| compound | symmetry | case | theory | remark | result |
|---|---|---|---|---|---|
| C2H4N4 | P21/c | - | DFT (LDA) | - | electron effective mass 1.07 m₀ |
| RuTi3 | Pm-3n | - | DFT-r2SCAN | - | density 6.499 g/cm³; mean nearest-neighbor separation 2.574 Å; lattice parameter a 5.001 Å; average distance from the Ti site to its 14 nearest neighbors 2.906 Å |
| IrCoRuNb | F-43m | - | LAK | - | DOS within ~0.2 eV of EF 0.896 states/eV per atom; mean Fermi velocity ⟨vF⟩ 3.552 10⁵ m/s; spin polarization around the Fermi energy -8.56 %; largest local magnetic moment (spin contribution) 1.975 Bohr magnetons |
| PdPtNi4B2 | Amm2 | +1.6% biaxial strain in the (001) plane | DFT-HSE06 | doubtful: it relaxed to a cell whose proportions differ from the given one's by over 8% | computed band-gap energy 0.00 eV |
| Fe2SmBaO5 | P4/mmm | - | SevenNet-0 (machine-learned potential) | - | Hill-averaged shear modulus GH 43.30 GPa; Hill-averaged Young's modulus 115.2 GPa; elastic stiffness coefficient c11 192.3 GPa; elastic stiffness coefficient c12 138.1 GPa; elastic stiffness coefficient c13 62.74 GPa; elastic stiffness coefficient c33 146.2 GPa |
| SnZn6S3Se4 | Cm | - | DFT-HSE06 | - | computed band-gap energy 2.74 eV |
| Ga2CuPdCa | I-4m2 | at 7.5 GPa | DFT-r2SCAN | - | (V − V0)/V0 -8.408 % |
| TiIn2RbCl6 | R3 | (0001)-plane biaxial strain: +1.5% | DFT-PBEsol | - | DOS within ~0.2 eV of EF 0.687 states/eV per atom; spin polarization around the Fermi energy 100 %; largest local magnetic moment (spin contribution) 0.869 Bohr magnetons; E_strained − E_unstrained 0.969 meV/atom; half-trace of the in-plane stress tensor (compression negative) 0.281 GPa |
| Ba3MnSb2O6 | P-3m1 | - | DFT-HSE06 | - | computed band-gap energy 0.00 eV |
| InCoHf2 | P4/mmm | - | DFT-r2SCAN | - | bulk modulus K 118 GPa |
| C36H30S6 | P-1 | - | HSE06+D3 | - | V/N 10.8 Å3/atom |
| ordered Si0.125Ge0.875 | P-4m2 | - | Tersoff (force field) | - | V/N 22.3 Å3/atom |